hexagonal TlLaSe$_{2}$ in P6$_{3}$/mmc, no. 194
functional: r²SCAN+rVV10
electrons per atom (filled shells, Se 4p): 4.6
band centre from the valence band top (filled shells, Se 4p): -1.93 eV

monoclinic K$_{3}$Bi$_{2}$(AsO$_{4}$)$_{3}$ in C2/c, no. 15
functional: DFT-r2SCAN
electrons per atom (filled shells, K 3p): 6.0
band centre from the valence band top (filled shells, K 3p): -11.40 eV
electrons per atom (filled shells, Bi 6s): 1.8
band centre from the valence band top (filled shells, Bi 6s): -7.87 eV
electrons per atom (filled shells, Bi 6p): 1.2
band centre from the valence band top (filled shells, Bi 6p): -3.83 eV